Computed values

F6 Os1 Rb1 (R$\bar{3}$m) / MS-B86bl (remark: doubtful) / hole effective mass (harmonic mean over directions): 9.247 m0
IrZn7 (Fm-3m) / mBEEF / V/N: 13.9 Å^3/atom
lanthanum aluminate (P2$_{1}$/m) / GAM / E$_{f}$: -2.78 eV per atom; vs expt.: LaAlO3 (R-3c): formation enthalpy -3.7185 eV/atom (298 K)
BiSb3Te6 (C2/m), C2/m order with 37% unlike pairs / PET-OMat-S (machine-learned potential) / total-energy difference E − E(ordered Imm2): -0.401 meV/atom